Computed values

* zircon-type hafnium orthosilicate, palladium at the silicon position: DD-RSH-CAM minimum Pd–O interatomic distance in charge state -1 1.86 Å, magnitude of the Pd displacement from its lattice site for defect charge -1 0.46 Å, minimum Pd–O interatomic distance in charge state -2 1.87 Å, magnitude of the Pd displacement from its lattice site for defect charge -2 0.69 Å, minimum Pd–O interatomic distance in charge state -3 1.95 Å, magnitude of the Pd displacement from its lattice site for defect charge -3 0.82 Å
* lead zirconate titanate 50/50 (space group R3m), palladium at the titanium position: r2SCAN minimum Pd–O interatomic distance in charge state -4 2.02 Å, magnitude of the Pd displacement from its lattice site for defect charge -4 1.16 Å
* ferroelectric LN (space group R3c), palladium at the niobium position: HSE06 minimum Pd–O interatomic distance in charge state -2 2.00 Å, magnitude of the Pd displacement from its lattice site for defect charge -2 0.16 Å, minimum Pd–O interatomic distance in charge state -3 2.15 Å, magnitude of the Pd displacement from its lattice site for defect charge -3 0.14 Å, minimum Pd–O interatomic distance in charge state -4 2.13 Å, magnitude of the Pd displacement from its lattice site for defect charge -4 0.09 Å
* rhombohedral barium titanium oxide, palladium at the barium position: r2SCAN minimum Pd–O interatomic distance in charge state +2 1.89 Å, magnitude of the Pd displacement from its lattice site for defect charge +2 1.01 Å, minimum Pd–O interatomic distance in charge state +1 1.95 Å, magnitude of the Pd displacement from its lattice site for defect charge +1 1.27 Å, minimum Pd–O interatomic distance in charge state 0 2.04 Å, magnitude of the Pd displacement from its lattice site for defect charge 0 1.42 Å